Relaxed structures from a DFT study of the reaction GeH3* → GeH2* + H* (decomposition of an adsorbed fragment; the group's H moves to a surface Ge atom that is three or more bonds from its site) at the two atoms of one dimer (Ge-GeH3 and Ge-H) on otherwise clean Ge(001)-2×1, strained by −1.5% in its plane

They can include metastable forms and reference structures, such as a clean host or a free molecule. Learned potentials proposed many of the starting structures, and made any amorphous part.

A slab (Ge113H36), relaxed in r2SCAN+rVV10 with the first 64 atoms held:
149
Lattice="15.761 0 0 0 15.761 0 0 0 25" pbc="T T F"
H 1.97 0.81 6
H 5.91 0.81 6
H 9.851 0.81 6
H 13.791 0.81 6
H 1.97 3.13 6
H 5.91 3.13 6
H 9.851 3.13 6
H 13.791 3.13 6
H 1.97 4.751 6
H 5.91 4.751 6
H 9.851 4.751 6
H 13.791 4.751 6
H 1.97 7.07 6
H 5.91 7.07 6
H 9.851 7.07 6
H 13.791 7.07 6
H 1.97 8.691 6
H 5.91 8.691 6
H 9.851 8.691 6
H 13.791 8.691 6
H 1.97 11.01 6
H 5.91 11.01 6
H 9.851 11.01 6
H 13.791 11.01 6
H 1.97 12.631 6
H 5.91 12.631 6
H 9.851 12.631 6
H 13.791 12.631 6
H 1.97 14.951 6
H 5.91 14.951 6
H 9.851 14.951 6
H 13.791 14.951 6
Ge 1.97 1.97 7.013
Ge 5.91 1.97 7.013
Ge 9.851 1.97 7.013
Ge 13.791 1.97 7.013
Ge 1.97 5.91 7.013
Ge 5.91 5.91 7.013
Ge 9.851 5.91 7.013
Ge 13.791 5.91 7.013
Ge 1.97 9.851 7.013
Ge 5.91 9.851 7.013
Ge 9.851 9.851 7.013
Ge 13.791 9.851 7.013
Ge 1.97 13.791 7.013
Ge 5.91 13.791 7.013
Ge 9.851 13.791 7.013
Ge 13.791 13.791 7.013
Ge 0 1.97 8.442
Ge 3.94 1.97 8.442
Ge 7.88 1.97 8.442
Ge 11.821 1.97 8.442
Ge 0 5.91 8.442
Ge 3.94 5.91 8.442
Ge 7.88 5.91 8.442
Ge 11.821 5.91 8.442
Ge 0 9.851 8.442
Ge 3.94 9.851 8.442
Ge 7.88 9.851 8.442
Ge 11.821 9.851 8.442
Ge 0 13.791 8.442
Ge 3.94 13.791 8.442
Ge 7.88 13.791 8.442
Ge 11.821 13.791 8.442
Ge 4.001 0 9.868
Ge 7.869 0 9.868
Ge 11.88 0 9.87
Ge 15.745 0 9.868
Ge 3.957 3.94 9.867
Ge 7.822 3.939 9.87
Ge 11.833 3.937 9.861
Ge 15.704 3.94 9.867
Ge 4.003 7.88 9.871
Ge 7.859 7.881 9.864
Ge 11.869 7.88 9.865
Ge 15.749 7.881 9.867
Ge 3.957 11.82 9.867
Ge 7.821 11.822 9.869
Ge 11.834 11.823 9.861
Ge 15.704 11.822 9.867
Ge 1.997 0.001 11.208
Ge 9.879 0 11.217
Ge 1.945 3.941 11.209
Ge 9.829 3.942 11.207
Ge 1.999 7.882 11.212
Ge 9.868 7.881 11.205
Ge 1.945 11.82 11.209
Ge 9.83 11.818 11.205
Ge 5.94 0 11.383
Ge 13.817 0 11.387
Ge 5.882 3.947 11.386
Ge 13.76 3.934 11.373
Ge 5.938 7.88 11.39
Ge 13.811 7.881 11.371
Ge 5.881 11.815 11.386
Ge 13.76 11.828 11.374
Ge 1.967 1.971 12.616
Ge 9.843 1.974 12.621
Ge 1.969 5.91 12.619
Ge 9.811 5.907 12.594
Ge 1.969 9.853 12.621
Ge 9.81 9.854 12.595
Ge 1.967 13.791 12.613
Ge 9.843 13.785 12.617
Ge 13.801 5.908 12.837
Ge 13.801 9.853 12.837
Ge 5.904 1.972 12.852
Ge 13.786 1.973 12.859
Ge 5.923 5.909 12.869
Ge 5.922 9.852 12.867
Ge 5.904 13.79 12.854
Ge 13.786 13.788 12.861
Ge 3.859 1.838 14.217
Ge 11.738 1.827 14.224
Ge 0.075 2.103 14.216
Ge 7.947 2.103 14.219
Ge 0.074 5.771 14.218
Ge 7.987 5.821 14.206
Ge 11.727 5.936 14.153
Ge 3.865 6.047 14.217
Ge 3.867 9.716 14.218
Ge 11.726 9.827 14.154
Ge 7.985 9.94 14.206
Ge 0.073 9.985 14.219
Ge 0.076 13.654 14.215
Ge 7.949 13.657 14.217
Ge 3.857 13.925 14.216
Ge 11.736 13.936 14.223
Ge 8.854 0 15.019
Ge 2.958 3.944 15.018
Ge 10.773 3.893 15.044
Ge 0.973 7.878 15.015
Ge 2.958 11.818 15.018
Ge 10.772 11.87 15.044
Ge 0.979 15.759 15.017
Ge 8.511 7.88 15.422
Ge 11.002 7.882 15.438
Ge 8.399 3.96 15.849
Ge 8.398 11.801 15.848
Ge 3.356 0.001 15.858
Ge 11.233 0.001 15.864
Ge 0.577 3.936 15.86
Ge 3.349 7.881 15.858
Ge 0.577 11.821 15.861
H 11.612 7.882 16.85
H 6.215 7.879 17.735
Ge 7.742 7.879 17.715
H 8.251 6.637 18.44
H 8.251 9.121 18.441

A slab (Ge113H36), relaxed in r2SCAN+rVV10 with the first 64 atoms held:
149
Lattice="15.761 0 0 0 15.761 0 0 0 25" pbc="T T F"
H 1.97 0.81 6
H 5.91 0.81 6
H 9.851 0.81 6
H 13.791 0.81 6
H 1.97 3.13 6
H 5.91 3.13 6
H 9.851 3.13 6
H 13.791 3.13 6
H 1.97 4.751 6
H 5.91 4.751 6
H 9.851 4.751 6
H 13.791 4.751 6
H 1.97 7.07 6
H 5.91 7.07 6
H 9.851 7.07 6
H 13.791 7.07 6
H 1.97 8.691 6
H 5.91 8.691 6
H 9.851 8.691 6
H 13.791 8.691 6
H 1.97 11.01 6
H 5.91 11.01 6
H 9.851 11.01 6
H 13.791 11.01 6
H 1.97 12.631 6
H 5.91 12.631 6
H 9.851 12.631 6
H 13.791 12.631 6
H 1.97 14.951 6
H 5.91 14.951 6
H 9.851 14.951 6
H 13.791 14.951 6
Ge 1.97 1.97 7.013
Ge 5.91 1.97 7.013
Ge 9.851 1.97 7.013
Ge 13.791 1.97 7.013
Ge 1.97 5.91 7.013
Ge 5.91 5.91 7.013
Ge 9.851 5.91 7.013
Ge 13.791 5.91 7.013
Ge 1.97 9.851 7.013
Ge 5.91 9.851 7.013
Ge 9.851 9.851 7.013
Ge 13.791 9.851 7.013
Ge 1.97 13.791 7.013
Ge 5.91 13.791 7.013
Ge 9.851 13.791 7.013
Ge 13.791 13.791 7.013
Ge 0 1.97 8.442
Ge 3.94 1.97 8.442
Ge 7.88 1.97 8.442
Ge 11.821 1.97 8.442
Ge 0 5.91 8.442
Ge 3.94 5.91 8.442
Ge 7.88 5.91 8.442
Ge 11.821 5.91 8.442
Ge 0 9.851 8.442
Ge 3.94 9.851 8.442
Ge 7.88 9.851 8.442
Ge 11.821 9.851 8.442
Ge 0 13.791 8.442
Ge 3.94 13.791 8.442
Ge 7.88 13.791 8.442
Ge 11.821 13.791 8.442
Ge 3.955 -0.001 9.868
Ge 7.821 0 9.871
Ge 11.832 -0.001 9.869
Ge 15.699 0 9.869
Ge 3.996 3.939 9.867
Ge 7.867 3.938 9.861
Ge 11.881 3.938 9.869
Ge 15.743 3.941 9.868
Ge 3.951 7.88 9.865
Ge 7.832 7.881 9.865
Ge 11.843 7.88 9.863
Ge 15.698 7.88 9.872
Ge 3.996 11.822 9.867
Ge 7.868 11.824 9.862
Ge 11.882 11.822 9.868
Ge 15.743 11.821 9.868
Ge 1.943 0 11.209
Ge 9.821 0 11.22
Ge 1.995 3.942 11.209
Ge 9.873 3.941 11.203
Ge 1.942 7.881 11.213
Ge 9.834 7.881 11.205
Ge 1.995 11.822 11.21
Ge 9.874 11.822 11.204
Ge 5.883 -0.001 11.386
Ge 13.76 0 11.384
Ge 5.94 3.932 11.372
Ge 13.819 3.946 11.389
Ge 5.888 7.88 11.368
Ge 13.762 7.88 11.392
Ge 5.939 11.827 11.372
Ge 13.819 11.813 11.388
Ge 1.971 1.971 12.614
Ge 9.857 1.977 12.619
Ge 1.972 5.91 12.621
Ge 9.898 5.904 12.591
Ge 1.972 9.853 12.618
Ge 9.898 9.858 12.59
Ge 1.971 13.792 12.618
Ge 9.858 13.786 12.623
Ge 5.896 5.908 12.832
Ge 5.895 9.852 12.834
Ge 5.913 1.972 12.858
Ge 13.794 1.971 12.857
Ge 13.777 5.909 12.871
Ge 13.777 9.85 12.873
Ge 5.913 13.788 12.858
Ge 13.795 13.789 12.855
Ge 7.974 5.94 14.136
Ge 7.974 9.82 14.136
Ge 0.082 1.835 14.217
Ge 7.962 1.828 14.221
Ge 3.863 2.104 14.214
Ge 11.749 2.105 14.222
Ge 3.867 5.773 14.221
Ge 11.714 5.816 14.215
Ge 0.075 6.043 14.217
Ge 0.077 9.713 14.216
Ge 11.714 9.946 14.214
Ge 3.864 9.985 14.219
Ge 3.866 13.654 14.217
Ge 11.753 13.656 14.226
Ge 0.08 13.922 14.218
Ge 7.96 13.931 14.224
Ge 10.843 -0.001 15.019
Ge 0.981 3.941 15.021
Ge 8.917 3.898 15.042
Ge 2.968 7.879 15.022
Ge 0.98 11.816 15.021
Ge 8.918 11.861 15.044
Ge 2.962 15.759 15.016
Ge 8.67 7.88 15.448
Ge 11.165 7.881 15.404
Ge 8.463 0 15.861
Ge 3.365 3.936 15.861
Ge 11.291 3.959 15.857
Ge 0.588 7.878 15.858
Ge 3.363 11.821 15.861
Ge 11.294 11.801 15.857
Ge 0.585 15.759 15.858
H 11.644 7.882 16.868
H 6.025 7.899 17.311
Ge 7.531 7.882 17.576
H 7.877 6.629 18.376
H 7.903 9.121 18.386

A slab (Ge113H36), relaxed in r2SCAN+rVV10 with the first 64 atoms held:
149
Lattice="15.761 0 0 0 15.761 0 0 0 25" pbc="T T F"
H 1.97 0.81 6
H 5.91 0.81 6
H 9.851 0.81 6
H 13.791 0.81 6
H 1.97 3.13 6
H 5.91 3.13 6
H 9.851 3.13 6
H 13.791 3.13 6
H 1.97 4.751 6
H 5.91 4.751 6
H 9.851 4.751 6
H 13.791 4.751 6
H 1.97 7.07 6
H 5.91 7.07 6
H 9.851 7.07 6
H 13.791 7.07 6
H 1.97 8.691 6
H 5.91 8.691 6
H 9.851 8.691 6
H 13.791 8.691 6
H 1.97 11.01 6
H 5.91 11.01 6
H 9.851 11.01 6
H 13.791 11.01 6
H 1.97 12.631 6
H 5.91 12.631 6
H 9.851 12.631 6
H 13.791 12.631 6
H 1.97 14.951 6
H 5.91 14.951 6
H 9.851 14.951 6
H 13.791 14.951 6
Ge 1.97 1.97 7.013
Ge 5.91 1.97 7.013
Ge 9.851 1.97 7.013
Ge 13.791 1.97 7.013
Ge 1.97 5.91 7.013
Ge 5.91 5.91 7.013
Ge 9.851 5.91 7.013
Ge 13.791 5.91 7.013
Ge 1.97 9.851 7.013
Ge 5.91 9.851 7.013
Ge 9.851 9.851 7.013
Ge 13.791 9.851 7.013
Ge 1.97 13.791 7.013
Ge 5.91 13.791 7.013
Ge 9.851 13.791 7.013
Ge 13.791 13.791 7.013
Ge 0 1.97 8.442
Ge 3.94 1.97 8.442
Ge 7.88 1.97 8.442
Ge 11.821 1.97 8.442
Ge 0 5.91 8.442
Ge 3.94 5.91 8.442
Ge 7.88 5.91 8.442
Ge 11.821 5.91 8.442
Ge 0 9.851 8.442
Ge 3.94 9.851 8.442
Ge 7.88 9.851 8.442
Ge 11.821 9.851 8.442
Ge 0 13.791 8.442
Ge 3.94 13.791 8.442
Ge 7.88 13.791 8.442
Ge 11.821 13.791 8.442
Ge 7.862 3.936 9.848
Ge 11.896 3.926 9.849
Ge 11.861 7.894 9.846
Ge 3.965 0.004 9.881
Ge 7.83 0.004 9.882
Ge 11.81 0.008 9.88
Ge 15.694 0.001 9.875
Ge 3.988 3.934 9.86
Ge 15.75 3.941 9.868
Ge 3.957 7.885 9.863
Ge 7.846 7.884 9.864
Ge 15.709 7.879 9.873
Ge 4.002 11.819 9.881
Ge 7.865 11.82 9.869
Ge 11.847 11.811 9.889
Ge 15.731 11.819 9.878
Ge 9.885 3.899 11.147
Ge 1.997 3.942 11.214
Ge 1.951 7.878 11.214
Ge 9.87 7.931 11.176
Ge 1.99 11.822 11.211
Ge 1.94 15.758 11.21
Ge 9.816 0.025 11.265
Ge 9.842 11.803 11.256
Ge 5.899 0.01 11.412
Ge 13.743 0.005 11.383
Ge 5.927 3.917 11.352
Ge 13.822 3.935 11.376
Ge 5.894 7.899 11.36
Ge 13.766 7.879 11.38
Ge 5.951 11.822 11.404
Ge 13.792 11.806 11.397
Ge 9.974 5.903 12.42
Ge 1.948 1.969 12.615
Ge 1.991 5.91 12.63
Ge 1.96 9.851 12.615
Ge 1.965 13.791 12.625
Ge 9.818 13.794 12.625
Ge 9.777 2.02 12.664
Ge 9.824 9.827 12.67
Ge 5.898 5.906 12.792
Ge 5.926 1.997 12.911
Ge 13.748 1.97 12.882
Ge 13.787 5.899 12.871
Ge 5.93 9.84 12.897
Ge 13.75 9.832 12.904
Ge 5.94 13.8 12.901
Ge 13.758 13.79 12.871
Ge 8.075 5.9 13.842
Ge 11.692 5.786 14.133
Ge 0.056 1.833 14.218
Ge 3.841 2.099 14.21
Ge 11.685 2.186 14.218
Ge 3.897 5.762 14.232
Ge 0.084 6.035 14.213
Ge 0.069 9.701 14.22
Ge 11.682 9.882 14.246
Ge 3.853 9.977 14.21
Ge 3.865 13.647 14.222
Ge 11.706 13.658 14.225
Ge 0.059 13.917 14.214
Ge 8.004 13.88 14.246
Ge 7.956 2.019 14.333
Ge 7.973 9.799 14.289
Ge 10.739 0.029 15.008
Ge 0.982 3.931 15.025
Ge 2.97 7.867 15.02
Ge 0.969 11.811 15.018
Ge 2.951 15.751 15.023
Ge 11.059 7.797 15.435
Ge 8.732 4.18 15.507
Ge 8.585 7.651 15.511
Ge 8.687 11.848 15.535
Ge 8.422 0.037 15.881
Ge 3.361 3.926 15.87
Ge 11.243 4.025 15.931
Ge 0.59 7.864 15.864
Ge 3.348 11.812 15.862
Ge 11.197 11.794 15.872
Ge 0.569 15.752 15.859
H 11.645 7.717 16.856
H 7.959 11.845 16.895
H 6.241 5.909 17.038
Ge 7.779 5.88 17.092
H 8.21 5.952 18.565

A slab (Ge113H38), relaxed in r2SCAN+rVV10 with the first 64 atoms held:
151
Lattice="15.761 0 0 0 15.761 0 0 0 25" pbc="T T F"
H 1.97 0.81 6
H 5.91 0.81 6
H 9.851 0.81 6
H 13.791 0.81 6
H 1.97 3.13 6
H 5.91 3.13 6
H 9.851 3.13 6
H 13.791 3.13 6
H 1.97 4.751 6
H 5.91 4.751 6
H 9.851 4.751 6
H 13.791 4.751 6
H 1.97 7.07 6
H 5.91 7.07 6
H 9.851 7.07 6
H 13.791 7.07 6
H 1.97 8.691 6
H 5.91 8.691 6
H 9.851 8.691 6
H 13.791 8.691 6
H 1.97 11.01 6
H 5.91 11.01 6
H 9.851 11.01 6
H 13.791 11.01 6
H 1.97 12.631 6
H 5.91 12.631 6
H 9.851 12.631 6
H 13.791 12.631 6
H 1.97 14.951 6
H 5.91 14.951 6
H 9.851 14.951 6
H 13.791 14.951 6
Ge 1.97 1.97 7.013
Ge 5.91 1.97 7.013
Ge 9.851 1.97 7.013
Ge 13.791 1.97 7.013
Ge 1.97 5.91 7.013
Ge 5.91 5.91 7.013
Ge 9.851 5.91 7.013
Ge 13.791 5.91 7.013
Ge 1.97 9.851 7.013
Ge 5.91 9.851 7.013
Ge 9.851 9.851 7.013
Ge 13.791 9.851 7.013
Ge 1.97 13.791 7.013
Ge 5.91 13.791 7.013
Ge 9.851 13.791 7.013
Ge 13.791 13.791 7.013
Ge 0 1.97 8.442
Ge 3.94 1.97 8.442
Ge 7.88 1.97 8.442
Ge 11.821 1.97 8.442
Ge 0 5.91 8.442
Ge 3.94 5.91 8.442
Ge 7.88 5.91 8.442
Ge 11.821 5.91 8.442
Ge 0 9.851 8.442
Ge 3.94 9.851 8.442
Ge 7.88 9.851 8.442
Ge 11.821 9.851 8.442
Ge 0 13.791 8.442
Ge 3.94 13.791 8.442
Ge 7.88 13.791 8.442
Ge 11.821 13.791 8.442
Ge 11.893 3.925 9.848
Ge 11.865 7.895 9.844
Ge 3.967 0.003 9.878
Ge 7.827 0.003 9.879
Ge 11.814 0.007 9.877
Ge 15.701 0.001 9.868
Ge 3.994 3.932 9.859
Ge 7.864 3.935 9.857
Ge 15.752 3.939 9.867
Ge 3.957 7.888 9.859
Ge 7.839 7.884 9.861
Ge 15.717 7.883 9.865
Ge 3.998 11.818 9.877
Ge 7.857 11.82 9.87
Ge 11.841 11.813 9.886
Ge 15.732 11.82 9.873
Ge 1.944 0.001 11.209
Ge 2 3.944 11.213
Ge 9.892 3.898 11.166
Ge 1.954 7.882 11.213
Ge 9.864 7.924 11.167
Ge 1.986 11.826 11.211
Ge 9.814 0.021 11.254
Ge 9.837 11.796 11.255
Ge 5.897 0.007 11.411
Ge 13.753 0.004 11.376
Ge 5.927 3.914 11.36
Ge 13.819 3.938 11.374
Ge 5.888 7.9 11.357
Ge 13.78 7.888 11.371
Ge 5.939 11.821 11.401
Ge 13.79 11.812 11.388
Ge 9.975 5.911 12.432
Ge 1.958 1.971 12.615
Ge 2.003 5.914 12.624
Ge 1.957 9.855 12.616
Ge 1.963 13.795 12.622
Ge 9.799 13.794 12.618
Ge 9.77 2 12.671
Ge 9.798 9.814 12.663
Ge 5.899 5.909 12.768
Ge 13.833 5.912 12.83
Ge 13.791 13.794 12.847
Ge 5.927 1.982 12.901
Ge 13.788 1.972 12.856
Ge 5.909 9.838 12.879
Ge 13.775 9.844 12.87
Ge 5.919 13.793 12.881
Ge 8.067 5.902 13.84
Ge 11.744 5.914 14.097
Ge 0.072 1.831 14.226
Ge 11.716 2.025 14.199
Ge 3.85 2.098 14.212
Ge 3.909 5.771 14.223
Ge 0.102 6.038 14.211
Ge 0.069 9.704 14.224
Ge 11.688 9.832 14.189
Ge 3.849 9.983 14.212
Ge 3.858 13.653 14.221
Ge 11.719 13.756 14.176
Ge 0.069 13.92 14.223
Ge 7.977 13.885 14.235
Ge 7.948 1.941 14.346
Ge 7.94 9.783 14.29
Ge 0.992 3.934 15.021
Ge 2.977 7.869 15.017
Ge 0.97 11.811 15.021
Ge 2.952 15.756 15.025
Ge 10.72 0.008 15.093
Ge 11.034 4.015 15.43
Ge 8.541 4.132 15.444
Ge 11.072 7.826 15.427
Ge 8.581 7.653 15.454
Ge 8.551 11.842 15.468
Ge 11.041 11.803 15.466
Ge 3.374 3.933 15.858
Ge 0.595 7.867 15.86
Ge 3.349 11.816 15.859
Ge 0.571 15.755 15.865
Ge 8.36 15.752 15.889
H 11.638 4.042 16.844
H 11.651 7.773 16.851
H 11.631 11.833 16.885
H 8.059 11.862 16.925
H 6.304 5.912 17.136
Ge 7.841 5.897 17.086
H 8.369 5.899 18.531

A slab (Ge113H36), relaxed in r2SCAN+rVV10 with the first 64 atoms held:
149
Lattice="15.761 0 0 0 15.761 0 0 0 25" pbc="T T F"
H 1.97 0.81 6
H 5.91 0.81 6
H 9.851 0.81 6
H 13.791 0.81 6
H 1.97 3.13 6
H 5.91 3.13 6
H 9.851 3.13 6
H 13.791 3.13 6
H 1.97 4.751 6
H 5.91 4.751 6
H 9.851 4.751 6
H 13.791 4.751 6
H 1.97 7.07 6
H 5.91 7.07 6
H 9.851 7.07 6
H 13.791 7.07 6
H 1.97 8.691 6
H 5.91 8.691 6
H 9.851 8.691 6
H 13.791 8.691 6
H 1.97 11.01 6
H 5.91 11.01 6
H 9.851 11.01 6
H 13.791 11.01 6
H 1.97 12.631 6
H 5.91 12.631 6
H 9.851 12.631 6
H 13.791 12.631 6
H 1.97 14.951 6
H 5.91 14.951 6
H 9.851 14.951 6
H 13.791 14.951 6
Ge 1.97 1.97 7.013
Ge 5.91 1.97 7.013
Ge 9.851 1.97 7.013
Ge 13.791 1.97 7.013
Ge 1.97 5.91 7.013
Ge 5.91 5.91 7.013
Ge 9.851 5.91 7.013
Ge 13.791 5.91 7.013
Ge 1.97 9.851 7.013
Ge 5.91 9.851 7.013
Ge 9.851 9.851 7.013
Ge 13.791 9.851 7.013
Ge 1.97 13.791 7.013
Ge 5.91 13.791 7.013
Ge 9.851 13.791 7.013
Ge 13.791 13.791 7.013
Ge 0 1.97 8.442
Ge 3.94 1.97 8.442
Ge 7.88 1.97 8.442
Ge 11.821 1.97 8.442
Ge 0 5.91 8.442
Ge 3.94 5.91 8.442
Ge 7.88 5.91 8.442
Ge 11.821 5.91 8.442
Ge 0 9.851 8.442
Ge 3.94 9.851 8.442
Ge 7.88 9.851 8.442
Ge 11.821 9.851 8.442
Ge 0 13.791 8.442
Ge 3.94 13.791 8.442
Ge 7.88 13.791 8.442
Ge 11.821 13.791 8.442
Ge 11.893 3.924 9.849
Ge 11.862 7.896 9.846
Ge 3.967 0.003 9.876
Ge 7.829 0.003 9.88
Ge 11.811 0.007 9.88
Ge 15.702 0.001 9.867
Ge 3.994 3.931 9.858
Ge 7.864 3.935 9.859
Ge 15.753 3.939 9.866
Ge 3.955 7.888 9.856
Ge 7.839 7.885 9.863
Ge 15.717 7.882 9.864
Ge 3.999 11.819 9.877
Ge 7.857 11.82 9.872
Ge 11.841 11.813 9.887
Ge 15.732 11.82 9.872
Ge 1.944 0.002 11.207
Ge 2.001 3.945 11.212
Ge 9.893 3.893 11.17
Ge 1.954 7.882 11.212
Ge 9.866 7.928 11.175
Ge 1.987 11.826 11.209
Ge 9.814 0.024 11.264
Ge 9.838 11.8 11.258
Ge 5.894 0.007 11.408
Ge 13.754 0.002 11.372
Ge 5.926 3.913 11.362
Ge 13.821 3.937 11.372
Ge 5.883 7.901 11.353
Ge 13.78 7.887 11.369
Ge 5.939 11.82 11.403
Ge 13.792 11.811 11.386
Ge 9.971 5.905 12.435
Ge 1.956 1.972 12.613
Ge 2.002 5.914 12.624
Ge 1.956 9.855 12.614
Ge 1.961 13.796 12.619
Ge 9.789 13.79 12.631
Ge 9.76 2.009 12.689
Ge 9.789 9.826 12.673
Ge 5.893 5.912 12.763
Ge 13.832 5.911 12.828
Ge 13.792 13.793 12.844
Ge 5.923 1.979 12.901
Ge 13.791 1.97 12.851
Ge 5.905 9.834 12.878
Ge 13.776 9.842 12.867
Ge 5.914 13.795 12.88
Ge 8.058 5.909 13.838
Ge 11.752 5.899 14.104
Ge 0.071 1.83 14.223
Ge 11.73 2.028 14.205
Ge 3.846 2.097 14.21
Ge 3.907 5.77 14.223
Ge 0.1 6.037 14.209
Ge 0.068 9.701 14.221
Ge 11.698 9.836 14.195
Ge 3.846 9.98 14.21
Ge 3.855 13.652 14.22
Ge 11.729 13.737 14.183
Ge 0.068 13.919 14.219
Ge 7.963 13.894 14.242
Ge 7.928 9.78 14.299
Ge 7.934 1.934 14.358
Ge 0.988 3.932 15.02
Ge 2.975 7.867 15.017
Ge 0.967 11.81 15.018
Ge 2.947 15.754 15.022
Ge 10.739 0.001 15.074
Ge 8.518 4.134 15.441
Ge 11.075 7.822 15.417
Ge 11.033 4.006 15.456
Ge 8.583 7.651 15.457
Ge 8.533 11.844 15.471
Ge 11.044 11.798 15.502
Ge 3.37 3.931 15.857
Ge 0.592 7.865 15.859
Ge 3.346 11.813 15.857
Ge 0.567 15.753 15.863
Ge 8.377 15.752 15.895
H 11.652 7.775 16.842
H 8.022 11.864 16.922
H 6.295 5.932 17.147
Ge 7.832 5.899 17.088
H 8.369 5.897 18.529

A slab (Ge113H36), relaxed in r2SCAN+rVV10 with the first 64 atoms held:
149
Lattice="15.761 0 0 0 15.761 0 0 0 25" pbc="T T F"
H 1.97 0.81 6
H 5.91 0.81 6
H 9.851 0.81 6
H 13.791 0.81 6
H 1.97 3.13 6
H 5.91 3.13 6
H 9.851 3.13 6
H 13.791 3.13 6
H 1.97 4.751 6
H 5.91 4.751 6
H 9.851 4.751 6
H 13.791 4.751 6
H 1.97 7.07 6
H 5.91 7.07 6
H 9.851 7.07 6
H 13.791 7.07 6
H 1.97 8.691 6
H 5.91 8.691 6
H 9.851 8.691 6
H 13.791 8.691 6
H 1.97 11.01 6
H 5.91 11.01 6
H 9.851 11.01 6
H 13.791 11.01 6
H 1.97 12.631 6
H 5.91 12.631 6
H 9.851 12.631 6
H 13.791 12.631 6
H 1.97 14.951 6
H 5.91 14.951 6
H 9.851 14.951 6
H 13.791 14.951 6
Ge 1.97 1.97 7.013
Ge 5.91 1.97 7.013
Ge 9.851 1.97 7.013
Ge 13.791 1.97 7.013
Ge 1.97 5.91 7.013
Ge 5.91 5.91 7.013
Ge 9.851 5.91 7.013
Ge 13.791 5.91 7.013
Ge 1.97 9.851 7.013
Ge 5.91 9.851 7.013
Ge 9.851 9.851 7.013
Ge 13.791 9.851 7.013
Ge 1.97 13.791 7.013
Ge 5.91 13.791 7.013
Ge 9.851 13.791 7.013
Ge 13.791 13.791 7.013
Ge 0 1.97 8.442
Ge 3.94 1.97 8.442
Ge 7.88 1.97 8.442
Ge 11.821 1.97 8.442
Ge 0 5.91 8.442
Ge 3.94 5.91 8.442
Ge 7.88 5.91 8.442
Ge 11.821 5.91 8.442
Ge 0 9.851 8.442
Ge 3.94 9.851 8.442
Ge 7.88 9.851 8.442
Ge 11.821 9.851 8.442
Ge 0 13.791 8.442
Ge 3.94 13.791 8.442
Ge 7.88 13.791 8.442
Ge 11.821 13.791 8.442
Ge 3.955 -0.001 9.868
Ge 7.821 0 9.871
Ge 11.832 0 9.868
Ge 15.7 0 9.869
Ge 3.997 3.939 9.866
Ge 7.867 3.938 9.861
Ge 11.882 3.938 9.868
Ge 15.743 3.941 9.867
Ge 3.95 7.88 9.866
Ge 7.831 7.881 9.865
Ge 11.842 7.88 9.863
Ge 15.698 7.881 9.871
Ge 3.996 11.822 9.867
Ge 7.867 11.823 9.862
Ge 11.882 11.822 9.868
Ge 15.745 11.82 9.867
Ge 9.822 0 11.219
Ge 1.995 3.941 11.209
Ge 9.874 3.941 11.202
Ge 1.942 7.88 11.214
Ge 9.834 7.881 11.204
Ge 1.995 11.821 11.211
Ge 9.874 11.821 11.203
Ge 1.943 15.759 11.21
Ge 5.883 -0.001 11.388
Ge 13.76 0.001 11.383
Ge 5.94 3.932 11.373
Ge 13.819 3.947 11.388
Ge 5.887 7.881 11.369
Ge 13.762 7.88 11.391
Ge 5.939 11.828 11.374
Ge 13.82 11.813 11.386
Ge 1.972 1.97 12.613
Ge 9.858 1.977 12.619
Ge 1.972 5.908 12.621
Ge 9.899 5.904 12.589
Ge 1.969 9.852 12.62
Ge 9.896 9.857 12.59
Ge 1.97 13.79 12.621
Ge 9.858 13.785 12.62
Ge 5.895 5.908 12.833
Ge 5.894 9.853 12.836
Ge 5.913 1.972 12.86
Ge 13.795 1.971 12.855
Ge 13.776 5.91 12.87
Ge 13.777 9.85 12.87
Ge 5.914 13.788 12.861
Ge 13.796 13.789 12.851
Ge 7.976 5.941 14.134
Ge 7.975 9.824 14.139
Ge 0.081 1.835 14.214
Ge 7.964 1.83 14.222
Ge 3.863 2.105 14.216
Ge 11.75 2.107 14.221
Ge 3.866 5.776 14.223
Ge 11.714 5.817 14.213
Ge 0.074 6.045 14.216
Ge 0.072 9.714 14.218
Ge 11.714 9.944 14.211
Ge 3.862 9.986 14.222
Ge 3.864 13.655 14.221
Ge 11.754 13.657 14.218
Ge 0.076 13.921 14.222
Ge 7.965 13.931 14.223
Ge 2.961 0 15.018
Ge 10.846 0 15.017
Ge 0.979 3.942 15.018
Ge 8.919 3.9 15.044
Ge 2.963 7.881 15.022
Ge 0.977 11.815 15.024
Ge 8.926 11.862 15.047
Ge 8.668 7.881 15.449
Ge 11.164 7.882 15.405
Ge 0.583 0.001 15.858
Ge 8.467 0 15.859
Ge 3.361 3.938 15.861
Ge 11.295 3.961 15.855
Ge 0.583 7.878 15.86
Ge 3.359 11.821 15.866
Ge 11.305 11.803 15.85
H 11.649 7.883 16.867
H 5.987 7.766 17.246
Ge 7.484 7.843 17.553
H 7.881 6.616 18.368
H 7.753 9.106 18.365
